First-principles data

Compound; Space group; Theory; Remark; Result
Cl1 Cu1 I1 O2 Sr2; I4mm, tetragonal; PET-OMat-S (machine-learned potential); without LO-TO splitting; highest zone-center phonon 456 cm-1
As1 O1 S2 Y3; C2/m, monoclinic; GGA-PBEsol; -; calculated band gap 0.00 eV
GeSeS; P2/m; GGA-PBEsol; -; formation energy -0.05 eV/atom
Al1 Sc1 Se2 Te2 Zn1; C2, monoclinic; evGW@r2SCAN; -; calculated smallest direct gap 2.953 eV